Calculated properties

compound  symmetry  theory  cell volume per atom [Å^3/atom]
As₂B₂In₂PSb  Pm  DFT (PBEsol)  20.4
Cd₃Se₄Zn  P4̄3m  Stillinger-Weber (force field)  26.4